Computed values

TASK predicts that V_O + 2 F near the a-Al2O3/a-InGaZnO4 interface (0.2 Å into the a-InGaZnO4 from interface 1) (remark: one site in one model; shallow levels aren't counted) has a stable charge with the Fermi level at the VBM of amorphous InGaZnO4 of 2 e and a stable charge with the Fermi level at the CBM of amorphous InGaZnO4 of 0.00 e.

TASK gives an O vacancy with 2 N in place of 2 O beside it near the interface of amorphous SiO2 on amorphous InGaZnO4 (0.8 Å into the amorphous InGaZnO4 from interface 1) (remark: one site in one model; shallow levels aren't counted; includes a wider rearrangement of the stack) a stable charge with the Fermi level at the VBM of amorphous InGaZnO4 of 4 e and a stable charge with the Fermi level at the CBM of amorphous InGaZnO4 of 0.00 e.